Computed values

the 180° domain wall on (10-10) in wurtzite CdS, the zigzag inversion boundary IDB*, at -3% biaxial strain across the polar axis by r2SCAN+rVV10 => mean bond length of Cd (inside a domain) 2.510 Å, mean bond length of Cd (at the wall) 2.505 Å, mean bond length of Cd (at the moving wall's transition state) 2.488 Å